Computed values

| Crystal | Case | Method | Remark | Reaction enthalpy at 298 K [eV] |
|---|---|---|---|---|
| reaction TiF4(g) + 7/2 SiHCl3(g) + 4 H2(g) → TiSi2(s) + SiHF3(g) + 1/2 SiF2(g) + 21/2 HCl(g) | - | CCSD(T) with measured sublimation enthalpies and rev-vdW-DF2's formation energy of the solid | - | 6.53 |
| MoCl5(g) + 5/2 CH3OH(g) → Mo(s) + 5/2 HCHO(g) + 5 HCl(g) | - | CCSD(T) with measured sublimation enthalpies | - | 1.39 |
| reaction Ru(cymene)(tmm)(g) + 14 HCHO(g) → Ru(s) + 7 C2H2(g) + 14 CO(g) + 17 H2(g) | cymene: p-cymene, tmm: trimethylenemethane | CCSD(T) with measured sublimation enthalpies | - | 14.83 |
| W(CO)6(g) + 6 O3(g) → W(s) + 6 CO2(g) + 6 O2(g) | - | ωB97M(2) with measured sublimation enthalpies | the same calculation in ωB97M-V missed its lab check | -25.14 |
| reaction Cu(hfac)(cod)(g) + 11/2 O3(g) → Cu(s) + cod(g) + 5/4 CF4(g) + 15/4 CO2(g) + 11/2 O2(g) + HF(g) | cod: 1,5-cyclooctadiene, hfac: hexafluoroacetylacetonate | ωB97M(2) with measured sublimation enthalpies | the same calculation in ωB97M-V missed its lab check | -23.17 |